Computed values

When the point defect Sb_Zr in scheelite-type ZrSiO4 (1 in 4) is calculated with r²SCAN+D3(BJ), the substitution energy is 8.66 eV.
When the (010) surface of GeSiO4 (Cmmm) (15.3 Å film) is calculated with GW (G₀W₀@r²SCAN), the computed smallest direct gap is 5.712 eV.